Computed values

Crystal & Space group & System & Functional & Remark & Result \\
\hline
HfTaS2Te2 & P3m1 & F substituting for S (next to 3 Ta), 1 in 8 & rVV10 & doubtful: a reported test of magnetic order or of stability may not show what is said of it & DOS near E$_F$ (about ±0.4 eV) 0.430 states/eV per atom \\
CaPd$_4$Al$_6$ & P$\bar{6}$m2 & neutral $\mathrm{V_{Pd}}$ (9-fold site), supercell of 33 atoms & HSE06 & - & DOS near E$_F$ (about ±0.4 eV) 0.288 states/eV per atom \\
Au$_3$In$_4$Bi$_3$ & P3m1 & $\mathrm{Zn_{Au}}$ (next to 3 Au and 4 In), 1 in every 9 substituted & PBEsol & - & DOS near E$_F$ (about ±0.4 eV) 0.402 states/eV per atom \\
Co$_2$AgCu$_4$ & R3m & - & LDA & - & DOS near E$_F$ (about ±0.4 eV) 0.774 states/eV per atom; near-E$_F$ spin polarization -54.26 %; maximum local spin moment 1.469 μB \\
LaRhAgGa$_2$ & Cmme & $\mathrm{Li_{Ag}}$, 1 in every 6 substituted & HSE06 & - & DOS near E$_F$ (about ±0.4 eV) 0.432 states/eV per atom \\
LaYNi$_4$Ga$_2$ & P$\bar{6}$m2 & - & HSE06 & - & DOS near E$_F$ (about ±0.4 eV) 0.480 states/eV per atom \\
TaCu3Zn2 & P4/mmm & - & HSE06 & - & DOS near E$_F$ (about ±0.4 eV) 0.324 states/eV per atom \\
NiAgAl3 & I4mm & In substituting for Al (next to 4 Ag and 8 Al), 1 in 15 & LDA & - & DOS near E$_F$ (about ±0.4 eV) 0.415 states/eV per atom \\
Fe$_3$Al & I4/mmm & $\mathrm{Pb_{Al}}$, 1 in every 8 substituted & HSE06 & doubtful: the cells may be in different spin or electronic states, so their differences needn't come from the stated change & DOS near E$_F$ (about ±0.4 eV) 0.375 states/eV per atom; near-E$_F$ spin polarization -31.47 %; net magnetic moment of the simulation cell (spin only) 65.07 μB; maximum local spin moment 2.943 μB \\
Ba$_2$Au & Fd$\bar{3}$m & - & PBEsol & - & DOS near E$_F$ (about ±0.4 eV) 0.871 states/eV per atom; Hill-averaged shear modulus G$_H$ 5.59 GPa; Hill-averaged Young's modulus 14.61 GPa; elastic stiffness coefficient c$_{11}$ 18.03 GPa; elastic stiffness coefficient c$_{12}$ 9.76 GPa; elastic stiffness coefficient c$_{44}$ 6.85 GPa \\
L12 NbRh$_3$ & - & $\mathrm{Sn_{Nb}}$, 25% Sn-doped & LDA & - & DOS near E$_F$ (about ±0.4 eV) 0.686 states/eV per atom \\
CaAg$_4$P$_2$ & Cmmm & - & LDA & - & DOS near E$_F$ (about ±0.4 eV) 0.252 states/eV per atom \\